1. MgGaAl [I41/amd]: r2SCAN, for the best-conducting or the mean polarisation lowest plasmon energy for the most conductive or the average polarisation 14.23 eV
2. Hf₃MoC₄ [R3̄m, no. 166]: r2SCAN ΔEf -0.80 eV atom⁻¹
3. Ca₃Zn₃W₂O₁₂ [Ia3̄d, no. 230], temperature: 300: Boltzmann equation in r2SCAN orientationally averaged κ_lat at room temperature from r2SCAN 2.34 W/m·K, smallest eigenvalue of the κL tensor at room temperature (r2SCAN-BTE) 2.34 W/m·K, ratio of maximum to minimum directional lattice thermal conductivity at room temperature from the Boltzmann transport equation with the r2SCAN functional 1.00, mean phonon Γ/ω at room temperature (r2SCAN BTE) 3.7 %, relative coherence contribution to the lattice thermal conductivity at room temperature (BTE, r2SCAN) 31 %
4. double perovskite NaBa₂IO₆: HSE06 theoretical energy band gap 4.45 eV
5. SrCaNi₂P₂ [P6₃/mmc, no. 194]: PBEsol intrinsic (phonon-limited) resistivity along the easy transport direction at room temperature 11.91 μΩ·cm, ratio of the resistivity along the least conductive direction to that along the most conductive 65.81, phonon contribution to the electrical resistivity at 77 K (Ziman formula) 2.27 μΩ·cm, phonon-limited TCR at room temperature 0.38 % per K, τ_Drude(300 K) 13.1 fs, plasma frequency (PBEsol) 4.59 eV
6. NdAgTe₂ [P2₁2₁2, no. 18], temperature: 300: Boltzmann equation in r2SCAN orientationally averaged κ_lat at room temperature from r2SCAN 0.64 W/m·K, smallest eigenvalue of the κL tensor at room temperature (r2SCAN-BTE) 0.63 W/m·K, ratio of maximum to minimum directional lattice thermal conductivity at room temperature from the Boltzmann transport equation with the r2SCAN functional 1.04, mean phonon Γ/ω at room temperature (r2SCAN BTE) 6.9 %, relative coherence contribution to the lattice thermal conductivity at room temperature (BTE, r2SCAN) 37 %
7. magnesium germanium nitride [I4̄2d, no. 122]: r2SCAN high-frequency dielectric constant ε∞ (r2SCAN) 4.71
8. Zn2TlSb2 [I4cm]: HSE06 theoretical energy band gap 0.00 eV
9. LiNpO₄ [R3̄m, no. 166]: r2SCAN ΔEf -2.54 eV atom⁻¹
10. Os₂ZrAl [Fm3̄m, no. 225]: PBE ΔEf -0.41 eV atom⁻¹
11. Na₃LuO₂F₂ [R3̄m, no. 166], temperature: 300: r2SCAN highest principal lattice thermal conductivity (LTC) at room temperature from an r2SCAN phonon BTE calculation 10.19 W/m·K, lowest directional κL at room temperature (r2SCAN) 2.12 W/m·K, maximum-to-minimum directional phonon thermal conductivity ratio at room temperature from the r²SCAN functional 4.8, average LTC at room temperature excluding isotope scattering, from r2SCAN Boltzmann transport calculations 7.50 W/m·K, mean phonon Γ/ω at room temperature (r2SCAN BTE) 2.6 %, phonon MFP at 50% of cumulative κL at room temperature from the Boltzmann transport equation with r2SCAN 14.0 nm
12. LiBa₂Au [R3m, no. 160]: r2SCAN ΔEf -0.42 eV atom⁻¹